First-principles data

Sr2BeN2 (I4/mmm, No. 139)
functional: DFT (LDA)
remark: doubtful
total (electronic + ionic) dielectric constant: 17.2

TlInCd2F4Cl2 (I4mm), at 4 GPa
functional: DFT-PBEsol
remark: doubtful: two programs disagree under PBEsol
total (electronic + ionic) dielectric constant: 21.1